First-principles data

formula, symmetry, case, theory, remark, formation energy [eV]
Nb6RhAu, "Pm-3, cubic", "neutral niobium antisite on the rhodium site, supercell size: 32 atoms, reference: pure elements", r2SCAN+D3(BJ), -, 0.96
SrCaZn2As3, "P-1, triclinic", "neutral zinc antisite on the arsenic site (7-fold site), supercell size: 28 atoms, reference: pure elements", r2SCAN meta-GGA, -, 2.68
Cs2BrClF2, I4mm, "neutral Cs vacancy (site 2 of 2), 30-atom cell, from the pure elements", r2SCAN meta-GGA, -, 5.91
Sn2HgS3, "I4/mmm, tetragonal", "neutral tin antisite on the sulfur site (next to 4 Hg and 2 Sn), supercell size: 30 atoms, reference: pure elements", vdW-DF-C09, doubtful: it includes the strain energy of another functional's geometry, 0.56